Simulation summary

gaseous MoOCl by r2SCAN-D4//PBE0-D3(BJ) → energy of the broken-symmetry doublet relative to the quartet 44.7 kJ/mol
gaseous ZrH by ωB97M-V//PBE0-D3(BJ) (remark: spin-orbit coupling is treated only roughly; a ground state's spin is unsure) → energy of the BS doublet above the quartet 7.2 kJ mol⁻¹
gaseous Ti(NMe2) by ωB97M-V//PBE0-D3(BJ) → energy of the BS doublet above the quartet 11.9 kJ mol⁻¹
gaseous NbCl2 by r2SCAN-D4//PBE0-D3(BJ) → energy of the BS doublet above the quartet 48.2 kJ mol⁻¹